First-principles data

Within r2SCAN meta-GGA, Sr₂Pt₃Zn (space group P6₃/mmc) is found to have a calculated E_gap of 0.00 eV. Within r2SCAN meta-GGA, Mn₂WSi (space group P4/mmm) is found to have a calculated E_gap of 0.00 eV. Sr₂NbMoO₆ (space group Fm3̄m) was studied in HSE06 hybrid DFT, where its calculated E_gap equals 0.94 eV. K₃AcBi₂S₆ (space group C2/m) was studied in HSE06 hybrid DFT, where its calculated E_gap equals 3.09 eV. Within HSE06 hybrid DFT, Fe₂SbTe₃ (space group Pm) is found to have a calculated E_gap of 0.00 eV. Tl₃OAt (space group P6₃/mmc) was studied in HSE06 hybrid DFT, where its calculated E_gap equals 1.59 eV. Within HSE06 hybrid DFT, AcPaPt₂Ge₂ (space group P3̄m1) is found to have a calculated E_gap of 0.00 eV. PbLuCuS₃ (space group Cmcm) was studied in r2SCAN meta-GGA, where its calculated E_gap equals 1.69 eV. Within HSE06 hybrid DFT, Na3CePr2S6 (space group C2/m) (remark: 4f levels left out) is found to have a calculated E_gap of 2.74 eV. Rb₂Sc₂In₂O₇ (space group P3̄1m) was studied in HSE06 hybrid DFT, where its calculated E_gap equals 4.21 eV. Within HSE06 hybrid DFT, MgSi₂B₁₂ (space group Pnma) is found to have a calculated E_gap of 2.64 eV. CsRu(SO4)2 (space group R-3) was studied in r2SCAN meta-GGA, where its calculated E_gap equals 0.97 eV. Within r2SCAN meta-GGA, MgIr₃In₂ (space group P4/mmm) is found to have a calculated E_gap of 0.00 eV. BaSrAuAs (space group F4̄3m) was studied in HSE06 hybrid DFT, where its calculated E_gap equals 0.85 eV. Y₃Pd₃InAl₂ (space group Amm2) was studied in r2SCAN meta-GGA, where its calculated E_gap equals 0.00 eV. GaBrF (space group P-1) was studied in HSE06 hybrid DFT, where its calculated E_gap equals 4.37 eV. Ba₂LuCu₃O₇ (space group Pmmm) was studied in HSE06 hybrid DFT, where its calculated E_gap equals 0.00 eV. Within r2SCAN+rVV10, CH₃O₄PZn (space group R3̄) is found to have a calculated E_gap of 5.43 eV. K₂ZrSe₃ (space group Cmcm) was studied in HSE06 hybrid DFT, where its calculated E_gap equals 1.95 eV. Within HSE06 hybrid DFT, MgScRhO₄ (space group Imma) is found to have a calculated E_gap of 2.87 eV. Na₃InV₂O₈ (space group C2/m) was studied in HSE06 hybrid DFT, where its calculated E_gap equals 4.89 eV. AgCoIrF₆ (space group P3̄1c) was studied in HSE06 hybrid DFT, where its calculated E_gap equals 3.82 eV. lithiowodginite (LiTa₃O₈) was studied in r2SCAN meta-GGA, where its calculated E_gap equals 3.93 eV. MgCd₂As₂ (space group P3̄m1) was studied in r2SCAN meta-GGA, where its calculated E_gap equals 0.38 eV.